Calculated properties

With optB88-vdW on rev-vdW-DF2 geometries, we obtain for an ordered monolayer of the alcohol C10H5F17O (R-OH → RO* + ½ H2, R = 1H,1H,2H,2H-perfluorodecyl) on clean Cu(100) (surface density 2.25 molecules per nm², 1 in each cell) (remark: not checked against measurements) a reaction energy per molecule (from the uncoated surface and the gas, negative if favourable) of -1.56 eV.
With BEEF-vdW on rev-vdW-DF2 geometries, we obtain for an ordered monolayer of the phosphonic acid C18H39O3P (R-PO(OH)2 → RPO3H* + H*, R = octadecyl, H* on a surface anion) on pristine (001) facet of monoclinic-phase ZrO₂ (surface density 3.73 molecules per nm², 1 in each cell) (remark: not checked against measurements; the surface may rebuild to a lower form; includes a rearrangement of the surface) a reaction energy per molecule (from the uncoated surface and the gas, negative if favourable) of -3.63 eV.
Calculations on an ordered monolayer of the thiol C6HF5S (R-SH → RS* + ½ H2, R = pentafluorophenyl) on bare (110) surface of NiAl (surface density 3.46 molecules per nm², 2 in each cell) with BEEF-vdW on rev-vdW-DF2 geometries (remark: not checked against measurements) yield a reaction energy per molecule (from the uncoated surface and the gas, negative if favourable) of -1.04 eV and a work function of the uncoated surface of 4.91 eV.
With rev-vdW-DF2, we obtain for an ordered monolayer of the thiol C11H24S (R-SH → RS* + H*, R = undecyl, H* on a surface anion) on bare wurtzite ZnO(101̄0) (surface density 2.98 molecules per nm², 1 in each cell) (remark: not checked against measurements) a reaction energy per molecule (from the uncoated surface and the gas, negative if favourable) of -2.73 eV and a reaction energy per area (from the uncoated surface and the gas, negative if favourable) of -8.2 eV/nm².
Calculations on an ordered monolayer of the carboxylic acid C12H24O2 (R-COOH → RCOO* + H*, R = undecyl, H* on a surface anion) on bare (101̄0) surface of GaN (surface density 3.04 molecules per nm², 1 in each cell) with rev-vdW-DF2 (remark: not checked against measurements) yield a reaction energy per molecule (from the uncoated surface and the gas, negative if favourable) of -4.20 eV and a reaction energy per area (from the uncoated surface and the gas, negative if favourable) of -12.8 eV/nm².
With rev-vdW-DF2, we obtain for an ordered monolayer of the phosphonic acid C12H27O3P (R-PO(OH)2 → RPO3H* + ½ H2, R = dodecyl) on clean Re(0001) (surface density 4.36 molecules per nm², 2 in each cell) (remark: not checked against measurements) a reaction energy per molecule (from the uncoated surface and the gas, negative if favourable) of -3.25 eV, a reaction energy per area (from the uncoated surface and the gas, negative if favourable) of -14.2 eV/nm² and a work function of the uncoated surface of 5.29 eV.
Calculations on an ordered monolayer of the alcohol C8H18O (R-OH → RO* + H*, R = octyl, H* on a surface anion) on uncoated rutile-phase TiO₂(110) (surface density 5.23 molecules per nm², 2 in each cell) with rev-vdW-DF2 (remark: not checked against measurements; sensitive to the slab's thickness; protons moved, so the layer isn't quite the equation's product) yield a reaction energy per molecule (from the uncoated surface and the gas, negative if favourable) of -1.46 eV and a reaction energy per area (from the uncoated surface and the gas, negative if favourable) of -7.6 eV/nm².
Calculations on an ordered monolayer of the phosphonic acid C12H27O3P (R-PO(OH)2 → RPO3H* + ½ H2, R = dodecyl) on clean Pt(111) (surface density 4.28 molecules per nm², 2 in each cell) with BEEF-vdW on rev-vdW-DF2 geometries (remark: not checked against measurements) yield a reaction energy per molecule (from the uncoated surface and the gas, negative if favourable) of -0.93 eV and a work function of the uncoated surface of 5.92 eV.
With optB88-vdW on rev-vdW-DF2 geometries, we obtain for an ordered monolayer of the thiol C2H6S (R-SH → RS* + ½ H2, R = ethyl) on clean Ir(111) (surface density 4.49 molecules per nm², 2 in each cell) (remark: not checked against measurements; a thicker slab probably binds a little more strongly) a reaction energy per molecule (from the uncoated surface and the gas, negative if favourable) of -1.77 eV.
Calculations on an ordered monolayer of C6H6O (R-OH → RO* + H*, R = phenyl, H* on a surface anion) on bare monoclinic WO3(001) (3.69 molecules per nm², 2 per cell) with BEEF-vdW on rev-vdW-DF2 geometries (remark: not checked against measurements; protons moved, so the layer isn't quite the equation's product) yield a reaction energy per molecule (from the uncoated surface and the gas, negative if favourable) of -0.82 eV.
With BEEF-vdW on rev-vdW-DF2 geometries, we obtain for an ordered monolayer of the phosphonic acid C11H26NO3P (R-PO(OH)2 → RPO3H* + H*, R = 11-aminoundecyl, H* on a surface anion) on uncoated rutile-phase SnO₂(110) (surface density 2.33 molecules per nm², 1 in each cell) (remark: not checked against measurements; sensitive to the slab's thickness; protons moved, so the layer isn't quite the equation's product) a reaction energy per molecule (from the uncoated surface and the gas, negative if favourable) of -3.84 eV.
With BEEF-vdW on rev-vdW-DF2 geometries, we obtain for an ordered monolayer of the thiol C11H24OS (R-SH → RS* + ½ H2, R = 11-hydroxyundecyl) on bare Ag(111) (4.63 molecules per nm², 1 per cell) (remark: not checked against measurements; without the metal adatoms that real thiolates bind) a reaction energy per molecule (from the uncoated surface and the gas, negative if favourable) of -1.05 eV.
Calculations on an ordered monolayer of the thiol C6HF5S (R-SH → RS* + H*, R = pentafluorophenyl, H* on a surface anion) on bare (101̄0) surface of AlN (surface density 2.59 molecules per nm², 2 in each cell) with r2SCAN+rVV10 on rev-vdW-DF2 geometries (remark: not checked against measurements) yield a reaction energy per molecule (from the uncoated surface and the gas, negative if favourable) of -3.85 eV.
Calculations on an ordered monolayer of the thiol C2H6S (R-SH → RS* + ½ H2, R = ethyl) on bare (110) surface of RuAl (surface density 5.32 molecules per nm², 2 in each cell) with BEEF-vdW on rev-vdW-DF2 geometries (remark: not checked against measurements; r2SCAN+rVV10's magnetism here may be an artefact) yield a reaction energy per molecule (from the uncoated surface and the gas, negative if favourable) of -1.70 eV and a work function of the uncoated surface of 4.91 eV.
Calculations on an ordered monolayer of the silanetriol C2H8O3Si (O-H* + R-Si(OH)3 → O-Si(OH)2R* + H2O, R = ethyl) on 4H-SiC(0001), with one OH on each top Si atom (3.49 molecules per nm², 2 per cell) with BEEF-vdW on rev-vdW-DF2 geometries (remark: not checked against measurements; on the hexagonally stacked one of this polytype's two terraces; the silanes aren't cross-linked) yield a reaction energy per molecule (from the uncoated surface and the gas, negative if favourable) of -0.23 eV.
Calculations on an ordered monolayer of the sulfonic acid C6H6O3S (R-SO3H → RSO3* + ½ H2, R = phenyl) on clean Co(0001) (surface density 3.17 molecules per nm², 1 in each cell) with rev-vdW-DF2 (remark: not checked against measurements) yield a reaction energy per molecule (from the uncoated surface and the gas, negative if favourable) of -1.58 eV, a reaction energy per area (from the uncoated surface and the gas, negative if favourable) of -5.0 eV/nm² and a work function of the uncoated surface of 5.23 eV.
Calculations on an ordered monolayer of the carboxylic acid C7H5F9O2 (R-COOH → RCOO* + ½ H2, R = 1H,1H,2H,2H-perfluorohexyl) on clean Mo(110) (surface density 3.58 molecules per nm², 1 in each cell) with r2SCAN+rVV10 on rev-vdW-DF2 geometries (remark: not checked against measurements; a carboxylate has bent over, and binds through its carbon too) yield a reaction energy per molecule (from the uncoated surface and the gas, negative if favourable) of -3.01 eV.
With r2SCAN+rVV10 on rev-vdW-DF2 geometries, we obtain for an ordered monolayer of the thiol C10H5F17S (R-SH → RS* + ½ H2, R = 1H,1H,2H,2H-perfluorodecyl) on bare Rh(111) (2.68 molecules per nm², 1 per cell) (remark: not checked against measurements) a reaction energy per molecule (from the uncoated surface and the gas, negative if favourable) of -3.01 eV and a work function of the uncoated surface of 5.24 eV.
With rev-vdW-DF2, we obtain for an ordered monolayer of the silanetriol C6H3F5O3Si (O-H* + R-Si(OH)3 → O-Si(OH)2R* + H2O, R = pentafluorophenyl) on hydroxylated (0001) surface of α-quartz SiO₂ (geminal silanols, 9.7 OH/nm²) (surface density 2.44 molecules per nm², 1 in each cell) (remark: not checked against measurements; the silanes aren't cross-linked) a reaction energy per molecule (from the uncoated surface and the gas, negative if favourable) of -0.72 eV and a reaction energy per area (from the uncoated surface and the gas, negative if favourable) of -1.7 eV/nm².
Calculations on an ordered monolayer of the thiol C7H8S (R-SH → RS* + ½ H2, R = benzyl) on clean Al(111) (surface density 4.84 molecules per nm², 2 in each cell) with optB88-vdW on rev-vdW-DF2 geometries (remark: not checked against measurements; a thicker slab binds a little more weakly) yield a reaction energy per molecule (from the uncoated surface and the gas, negative if favourable) of -1.73 eV.
With r2SCAN+rVV10 on rev-vdW-DF2 geometries, we obtain for an ordered monolayer of the phosphonic acid C10H6F17O3P (R-PO(OH)2 → RPO3H* + ½ H2, R = 1H,1H,2H,2H-perfluorodecyl) on bare WC(0001), ending in W (2.28 molecules per nm², 1 per cell) (remark: not checked against measurements) a reaction energy per molecule (from the uncoated surface and the gas, negative if favourable) of -3.33 eV and a work function of the uncoated surface of 5.15 eV.
With rev-vdW-DF2, we obtain for an ordered monolayer of the carboxylic acid C11H5F17O2 (R-COOH → RCOO* + ½ H2, R = 1H,1H,2H,2H-perfluorodecyl) on clean Au(111) (surface density 3.43 molecules per nm², 1 in each cell) (remark: not checked against measurements; without the herringbone reconstruction) a reaction energy per molecule (from the uncoated surface and the gas, negative if favourable) of -0.40 eV, a reaction energy per area (from the uncoated surface and the gas, negative if favourable) of -1.4 eV/nm² and a work function of the uncoated surface of 5.47 eV.
Calculations on an ordered monolayer of the carboxylic acid C7H5F9O2 (R-COOH → RCOO* + H*, R = 1H,1H,2H,2H-perfluorohexyl, H* on a surface anion) on bare monoclinic HfO2(-111) (3.44 molecules per nm², 3 per cell) with BEEF-vdW on rev-vdW-DF2 geometries (remark: not checked against measurements) yield a reaction energy per molecule (from the uncoated surface and the gas, negative if favourable) of -2.33 eV.
With rev-vdW-DF2, we obtain for an ordered monolayer of the thiol C12H26S (R-SH → RS* + ½ H2, R = dodecyl) on bare Nb(110) (5.21 molecules per nm², 2 per cell) (remark: not checked against measurements) a reaction energy per molecule (from the uncoated surface and the gas, negative if favourable) of -3.48 eV, a reaction energy per area (from the uncoated surface and the gas, negative if favourable) of -18.1 eV/nm² and a work function of the uncoated surface of 4.68 eV.
Calculations on an ordered monolayer of the alcohol C18H38O (R-OH → RO* + H*, R = octadecyl, H* on a surface anion) on bare tetragonal SrTiO3(001), TiO2-ended (surface density 4.95 molecules per nm², 3 in each cell) with BEEF-vdW on rev-vdW-DF2 geometries (remark: not checked against measurements; protons moved, so the layer isn't quite the equation's product) yield a reaction energy per molecule (from the uncoated surface and the gas, negative if favourable) of -2.26 eV.
Calculations on an ordered monolayer of the thiol C4H10S (R-SH → RS* + ½ H2, R = butyl) on clean β-Mo₂N (001) surface (surface density 5.54 molecules per nm², 1 in each cell) with r2SCAN+rVV10 on rev-vdW-DF2 geometries (remark: not checked against measurements; r2SCAN+rVV10's magnetism here may be an artefact; the uncoated surface has a lower, rebuilt form) yield a reaction energy per molecule (from the uncoated surface and the gas, negative if favourable) of -2.39 eV.
With BEEF-vdW on rev-vdW-DF2 geometries, we obtain for an ordered monolayer of the carboxylic acid C11H5F17O2 (R-COOH → RCOO* + ½ H2, R = 1H,1H,2H,2H-perfluorodecyl) on clean Ni(111) (surface density 2.4 molecules per nm², 1 in each cell) (remark: not checked against measurements) a reaction energy per molecule (from the uncoated surface and the gas, negative if favourable) of -1.35 eV and a work function of the uncoated surface of 5.28 eV.
Calculations on an ordered monolayer of the sulfonic acid C18H38O3S (R-SO3H → RSO3* + H*, R = octadecyl, H* on a surface anion) on bare (100) surface of MgO (surface density 3.79 molecules per nm², 1 in each cell) with rev-vdW-DF2 (remark: not checked against measurements) yield a reaction energy per molecule (from the uncoated surface and the gas, negative if favourable) of -3.15 eV and a reaction energy per area (from the uncoated surface and the gas, negative if favourable) of -11.9 eV/nm².
Calculations on an ordered monolayer of the sulfonic acid C6H6O3S (R-SO3H → RSO3* + H*, R = phenyl, H* on a surface anion) on clean β-Ga₂O₃ (010) surface (surface density 4.37 molecules per nm², 3 in each cell) with optB88-vdW on rev-vdW-DF2 geometries (remark: not checked against measurements; the uncoated surface has a lower, rebuilt form) yield a reaction energy per molecule (from the uncoated surface and the gas, negative if favourable) of -3.06 eV.
With optB88-vdW on rev-vdW-DF2 geometries, we obtain for an ordered monolayer of the alkene C14H28 (Ge-H* + R-CH=CH2 → Ge-CH2CH2R*, R = dodecyl) on Ge(111):H (1 H per topmost Ge) (surface density 4.81 molecules per nm², 2 in each cell) (remark: not checked against measurements) a reaction energy per molecule (from the uncoated surface and the gas, negative if favourable) of -2.76 eV.
With r2SCAN+rVV10 on rev-vdW-DF2 geometries, we obtain for an ordered monolayer of the alcohol C12H26O (R-OH → RO* + ½ H2, R = dodecyl) on clean Ta(110) (surface density 5.21 molecules per nm², 2 in each cell) (remark: not checked against measurements) a reaction energy per molecule (from the uncoated surface and the gas, negative if favourable) of -3.24 eV and a work function of the uncoated surface of 5.00 eV.
Calculations on an ordered monolayer of the carboxylic acid C13H26O2 (R-COOH → RCOO* + H*, R = dodecyl, H* on a surface anion) on bare (11̄02)-oriented α-Al₂O₃ substrate (surface density 4.11 molecules per nm², 1 in each cell) with optB88-vdW on rev-vdW-DF2 geometries (remark: not checked against measurements) yield a reaction energy per molecule (from the uncoated surface and the gas, negative if favourable) of -4.47 eV.